{"compound": "diffusion of the Sc self-interstitial along the Σ3 (112)[1-10] symmetric tilt grain boundary in L12 Al3Sc", "method": "DFT (PBEsol)", "remark": "not checked against measurements; a path might leave an antisite behind; may depend on the cell's width; the defect's lowest form includes an antisite, and might come apart", "lowest activation energy for migration along the boundary minus that in the bulk [eV]": 1.57, "migration barrier in the easiest direction minus the bulk's, plus the segregation energy [eV]": -1.78}
{"compound": "diffusion of the pair of substitutional P and a vacancy on Ni sites along the (011) twin boundary in MnP-type NiSi", "method": "r2SCAN meta-GGA", "remark": "not checked against measurements; a path might leave an antisite behind; the defect's lowest form includes an antisite, and might come apart", "lowest activation energy for migration along the boundary minus that in the bulk [eV]": -0.27, "migration barrier in the easiest direction minus the bulk's, plus the segregation energy [eV]": -0.88}
{"compound": "diffusion of the pair of substitutional S and a vacancy on Ru sites along the Σ9 (221)[1-10] symmetric tilt grain boundary in CsCl-type RuAl", "method": "r2SCAN meta-GGA", "remark": "not checked against measurements; a path might leave an antisite behind; the defect's lowest form includes an antisite, and might come apart", "lowest activation energy for migration along the boundary minus that in the bulk [eV]": -0.18, "migration barrier in the easiest direction minus the bulk's, plus the segregation energy [eV]": -2.06}
{"compound": "diffusion of the interstitial B along the Σ5 (210)[001] symmetric tilt grain boundary in fluorite NiSi2", "method": "RPBE", "remark": "not checked against measurements; a path might leave an antisite behind; some host atoms leave their sites in the lowest form", "lowest activation energy for migration along the boundary minus that in the bulk [eV]": 1.32, "migration barrier in the easiest direction minus the bulk's, plus the segregation energy [eV]": -1.63}